Calculated properties

Formula & Space group & Functional & Result \\
\hline
rhombohedral Al$_5$B$_2$P$_2$As$_5$ & R3m, no. 160 & DFT-HSE06 & calculated E$_g$ (direct) 1.035 eV; harmonic average of the effective mass of holes over crystal directions 0.325 m_0 \\
orthorhombic ordered Mg$_{0.25}$Hg$_{0.75}$Se$_{0.5}$Te$_{0.5}$ & Cmm2, no. 35 & revPBE0 & calculated E$_g$ (direct) 1.355 eV \\